DFT results

Calculations on hexagonal UHg₂ (P6/mmm) with DFT (r2SCAN) yield a permittivity at 633 nm (ε1) of -4.3 and a permittivity at 633 nm (ε2) of 28.